Calculated properties

| crystal | space group | case | method | remark | result |
|---|---|---|---|---|---|
| polar Pca2₁ ZrO₂ with cation-site Y and anion-site F fractions of 3.12% and 1.56% respectively | - | fully relaxed, one Zr₃₁YO₆₃F SQS, lowest unconstrained polarization switching pathway found for 32 f.u. | r2SCAN+rVV10 | not checked against measurements; its saddle is one of uniform reversal | activation barrier for ferroelectric switching 40.5 meV per formula unit |
| O vacancy with added H near the interface of La-doped HfO2/SiO2 on Si(001) | - | 0.2 Å into the amorphous HfO2 from interface 2, the first interface of SiO2 with HfO2 | HSE | one site in one model; includes a wider rearrangement of the stack; a lower structure may be missing; not checked against measurements | E_bind (isolated H atom reference, E_F = E_CBM(Si), > 0 if bound) 2.30 eV |
| CH₃CO* dissociation to CH₂CO* + H* at the (110) surface of molybdenum | - | - | r2SCAN+rVV10//rev-vdW-DF2 | not checked against measurements | reaction energy for separately adsorbed reactants and products -0.27 eV |
| amorphous Al₂O₃ film surface with an areal OH density of 7.2/nm² | - | reaction O-[C3H7Cl2Si]* + MoO2Cl2 → O-MoOCl2(O[C3H7Cl2Si])* at a full inhibitor layer of trichloro(propyl)silane (bound by Si(nPr)Cl3 + H* → SiC3H7Cl2* + HCl; 2.7 per nm²), simulation cell cross-section 1.11 nm² | r2SCAN+rVV10 | an unconfirmed saddle; one patch of a glass that a learned potential made; the slab has a lower form | transition-state Si-O distance of the reacting pairs, shorter of the two 1.70 Å; longer of the two Si-O distances involved in the reaction at the transition state 2.19 Å; reacting Mo-O distance at the transition state 1.92 Å |
| alpha-quartz silica | P3₂21, No. 154 | Hᵢ–Ga(Si) center, charge +1, spin 1/2, about C1 symmetry, nucleus: O with 1 Si at 1.60 Å and 1 Ga at 1.74 Å, 3.01 Å from the atom with the most spin | DD-PBE0 on HSE06 geometries | HSE06, which gave the structure, may spread the hole too far | isotropic hyperfine parameter a for ¹⁷O -1.11 MHz; axial component of the ¹⁷O hyperfine tensor, (A∥ − A_iso)/2 -4.50 MHz; eQV_zz/h at the ¹⁷O nucleus -5.79 MHz; net spin within the atom's Voronoi cell 0.022 electrons |
| aqueous cleavage of the Si-H bond of Si(OSiH3)(SiH3)(OH)-H (a cluster model of silicon with oxygen) by HF2⁻ | - | with 3 extra explicit water molecules and 1 M etchant, via an associative route | r2SCAN-D4/SMD//B3LYP-D4 | this method missed its lab check; the change with temperature is unreliable | per-bond log10 TST rate (rate in s⁻¹) for 1 M etchant at T = 80 °C 5.6 |
| LiPd | P-6m2 | - | RPBE + Boltzmann transport | the same calculation in r2SCAN missed its lab check | a-axis phonon-limited resistivity at 673 K 6.04 μΩ cm; phonon-limited electrical resistivity along c at 673 K 22.1 μΩ cm; directionally averaged electron-phonon resistivity at 673 K 7.97 μΩ cm |
| the reaction Al(C2H5)3Br* → Al(C2H5)3* + Br* on Al/Sc-terminated Al3Sc(111) | - | - | optB88-vdW//rev-vdW-DF2 | the same calculation in rev-vdW-DF2 missed its lab check; no saddle was found on the path | activation energy along the proposed path, from the adsorbed reactant 0.03 eV |
| the gas-phase reaction ZnMe2(thf) → ZnMe2 + THF | - | thf: tetrahydrofuran | PBE0-D3(BJ) | - | initial-state Zn-O bond length for the ligand that is lost 2.422 Å; total WMBO to the leaving ligand 0.05; relaxed force constant of the breaking bond 14 N/m; Bader charge of the leaving ligand in the reactant 0.02 e; electronic dissociation energy to unrelaxed fragments 37 kJ/mol |
| hydroxylated monoclinic HfO2(-111), with 2.3 terminal OH and 2.3 bridging OH per nm² | - | O atom (in ClOS; bonded to S, and to Hf of the surface) of reacted SOCl2 (split into ClOS (on Hf and O) and Cl (on Hf)), coverage 0.76 per nm² | HSE06 ΔSCF on r2SCAN+rVV10 geometries | not checked against measurements; other products may be lower | O 1s BE shift (reference: O attached to S in SOCl₂ vapor) -1.17 eV |
| gaseous W(PF3)2⁻ | - | doublet, anion of: bis(trifluorophosphine)tungsten | ωB97X-D3(BJ) | - | zero-point vibrational energy (ZPVE) 0.551 eV |
| the reaction SiBr2Cl2* → SiBrCl2* + Br* on Si-terminated TiSi(210) (axes b < c < a) | - | - | harmonic transition-state theory on optB88-vdW//rev-vdW-DF2 | the same calculation in rev-vdW-DF2 missed its lab check on barriers; the saddle is mainly another motion than the bond's breaking | log10 of the rate constant of the forward reaction in s⁻¹ at 200 °C 10.5; log10 of the rate constant of the forward reaction in s⁻¹ at 300 °C 10.9; log10 of the rate constant of the forward reaction in s⁻¹ at 400 °C 11.1; log10 of the site-normalized backward rate constant in s⁻¹ at unit coverages, 300 °C -5.8; log10 of the reactive uptake coefficient per gas-surface collision at T = 300 °C -0.1 |
| dangling bond on an N atom bonded to two Si, near the Si₃N₄–Si(001) interface | - | 1.6 Å into the amorphous Si3N4 from interface 1, total charge +1, reaction: N-H + H in a bond of the channel → bare N + H2 | HISS + transition-state theory with a kT/h prefactor | one path at one site in one model; not checked against measurements | order of magnitude, log10(k/s⁻¹), of the forward rate with zero-point vibrational energy correction at 125 °C -20.2; order of magnitude, log10(k/s⁻¹), of the forward rate with zero-point vibrational energy correction at 400 °C -6.4 |
| reaction RuO(dmbd)* → Ru(dmbd)* + O* on Ru(10-11) | - | dmbd: 2,3-dimethylbutadiene | optB88-vdW//rev-vdW-DF2 | this method puts whole depositions too far uphill | reaction energy for separately adsorbed reactants and products -0.33 eV |
| gas-phase reaction Co(SiH3)(CO)4 → Co(SiH3)(CO)3 + CO | - | - | r2SCAN-D4//PBE0-D3(BJ) | this method missed its lab check | bond-breaking enthalpy at 298 K 168.5 kJ/mol |
| electron-impact fragmentation of SbOCl gas into the cation SbCl⁺ and the atomic anion O⁻ | - | - | B2GP-PLYP-D3(BJ)//ωB97X-D3(BJ) | not checked against measurements | thermodynamic energy threshold E_thr at 0 K 11.49 eV |
| a-InGaZnO₄ obtained at a quenching rate of 270 K ps⁻¹ | - | O atom (bonded to 1 In and 2 Zn; 1.55 Å from the defect) at interstitial H (charge +1; as a hydroxyl; nearest metals Ga at 2.3 Å, Zn at 2.5 Å, Zn at 2.7 Å, In at 2.8 Å and In at 3.5 Å) | LAK on r2SCAN geometries | such values missed their lab check; a learned potential made the glass; includes a lasting rearrangement of the glass | oxygen-17 quadrupolar coupling C_Q 2.61 MHz |
| a Si dangling bond (backed by three Si) near the interface of SiO2 on Si(001) (model 3) | - | 0.8 Å into the Si from interface 2, total charge +1, reaction: Si-H + H in a bond of the channel → bare Si + H2 | HSE | one path at one site in one model; the H2 is bound to the site; this method missed its lab check | E_TS − [E(DB⁰) + E(H₂, gas) + E(h⁺ at Si VBM)] 0.50 eV; product-state energy referenced to the neutral dangling bond alone, gaseous H₂ and a hole at the valence band edge of Si 0.13 eV |
| B2 RuAl | Pm-3m | Rh on Al's site | RPBE | not checked against measurements | isotropic elastic dipole (positive for lattice expansion) 2.5 eV |
| solid W(C4H6)3 (C4H6 has SMILES C=CC=C) | - | molecular crystal (hypothetical), prototype: Mo analogue, space group: P63/m, f.u. per primitive cell: 2, disorder: approximated by an ordered model | PBE0-D4//rev-vdW-DF2 | the same calculation in rev-vdW-DF2 missed its lab check on differences between like compounds | static-lattice sublimation energy 82.4 kJ/mol; molar sublimation enthalpy Δ_subH_m(298 K) 77.6 kJ/mol; D4 term of the sublimation energy excluding zero-point and thermal effects 95.8 kJ/mol |
| Si-terminated ZrSi₂(021) surface with an adsorbed CH₃O layer (lattice constants c < a < b) | - | cell cross-section 0.92 nm^2 | rev-vdW-DF2 | - | eΦ at an adsorbate coverage of 1.1 per nm² 4.33 eV; Δq_Bader per adsorbate (mean, negative for electron gain) at 1.1 nm⁻² -0.81 e; eΦ at an adsorbate coverage of 3.3 per nm² 3.36 eV; Δq_Bader per adsorbate (mean, negative for electron gain) at 3.3 nm⁻² -0.82 e |
| InSe(1L)/Al₂Te₃(1L) stack (polar Al₂Te₃, α-In₂Se₃ prototype) | - | InSe (1×1) on the four-coordinate face of the polar monolayer (1×1), the latter strained to match and polarized toward the interface | rev-vdW-DF2 | not checked against measurements; rough, as the gap is nearly or fully closed | valence-band maximum (VBM) vs. vacuum above the slab -4.613 eV; vacuum-aligned CBM (top-side vacuum reference) -4.607 eV |
| titanium carbide | Fm-3m, No. 225 | Cu(C) | RPBE on r2SCAN geometries | not checked against measurements | solution energy of Cu relative to bulk Cu and diamond 3.15 eV |
| Al,Ta-codoped polar orthorhombic HfO₂ (Pca2₁) with 12.5% Al and 12.5% Ta on the cation sites | - | fully relaxed, one Hf₂₄Al₄Ta₄O₆₄ SQS, lowest unconstrained polarization switching pathway found for 32 f.u. | r2SCAN+rVV10 | not checked against measurements; the path passes a structure below both polar states | activation barrier for ferroelectric switching 15.7 meV per formula unit |
| the reaction CH3C(O)CHCCHC* → CH2C(O)CHCCHC* + H* on Ir(111) | - | - | rev-vdW-DF2 | this method missed its lab check | activation energy from the adsorbed reactant 0.77 eV |
| short-circuited TiN(111)/wz-Al₀.₆₇Sc₀.₃₃N(0001)/TiN(111) heterostructure with each electrode terminated by its N plane | - | idealized single-domain stack with sharp interfaces, film of 8 cation planes with minority cations ordered in zigzag chains, its in-plane lattice imposed on TiN (NaCl prototype) | r2SCAN+rVV10 | not checked against measurements | bulk value of the average out-of-plane cation–anion polar shift 0.50 Å |
| H-terminated Si(001)-(2×1) except at the reaction site | - | reaction Si2H5* → SiH* + SiH4(g) (elimination from an adsorbed fragment; the group's SiH3 leaves with one of its own H atoms) at the two atoms of one dimer (Si-Si2H5 and Si-H), periodic surface cell, 2.36 nm² | RPBE//r2SCAN+rVV10 | not checked against measurements | overall reaction energy, products separated 1.77 eV; pre-desorption reaction energy (to adsorbed products) 1.98 eV; desorption energy of the gaseous product -0.21 eV |
| C54 TiSi2(001) / C11b WSi2(110) junction | - | listed from the bottom up, strained by up to 2.7%, close-packed rows parallel, with a the shortest axis and c the longest | r²SCAN | an idealized interface | interlayer spacing (between the lower TiSi2 and the upper WSi2) 2.17 Å; shortest Si-Si distance (between the lower TiSi2 and the upper WSi2) 2.53 Å; shortest Si(lower TiSi₂)–W(upper WSi₂) interatomic distance 2.58 Å; shortest Ti(lower TiSi₂)–Si(upper WSi₂) interatomic distance 2.54 Å; shortest Ti(lower TiSi₂)–W(upper WSi₂) interatomic distance 3.15 Å |
| SiHCl₂* → SiHCl* + Cl* on the Si-terminated tetragonal MoSi₂(112) surface | - | - | r2SCAN+rVV10//rev-vdW-DF2 | the same calculation in rev-vdW-DF2 missed its lab check; no saddle, as the path falls straight to the products | activation energy along the proposed path, from the adsorbed reactant 0.21 eV |
| amorphous TiO₂ film surface with an areal OH density of 4.1/nm² | - | reaction O-H* + Hf(NMe2)4 → O-Hf(NMe2)3* + HNMe2 (Hf(NMe2)4 = tetrakis(dimethylamido)hafnium) at a full inhibitor layer of butanethiol (bound by BuSH + OH* → C4H9S* + H2O; 2.7 per nm²), less one molecule per cell,, A = 1.46 nm², P = 10 Pa | transition-state theory on rev-vdW-DF2//r2SCAN+rVV10 | not checked against measurements; from a constrained structure, not a true saddle; one patch of a glass that a learned potential made; the true top may be higher; with estimated vibrations | E_a(from adsorbed state, 250 °C) in the Arrhenius rate law 0.36 eV; common logarithm of the forward reaction rate coefficient (per second, from the adsorbed state) at 250 °C 9.6; log10 k_r (reverse reaction, k_r in s⁻¹) at 250 °C 4.5; decadic logarithm of the reaction probability per incident molecule at 250 °C 0.0 |
| gaseous YEtCl | - | name: chloro(ethyl)yttrium | ωB97M-V//ωB97X-D3(BJ) | not checked against measurements | EA (adiabatic) 1.19 eV |
| gaseous HF | - | name: hydrogen fluoride | CCSD(T)//ωB97X-D3(BJ) | not checked against measurements | first adiabatic ionization energy 15.97 eV |